DFT results

crystal & space group & functional & remark & mixing energy relative to BaSn$_{2}$O$_{3}$ and SrSn$_{2}$O$_{3}$ in the Cmcm structure [meV/atom] \\
\hline
BaSrSn$_{4}$O$_{6}$ & Amm2, orthorhombic & MACE-MPA-0 (machine-learned potential) & doubtful: the cell and its end members may not have kept one structure & 0.410 \\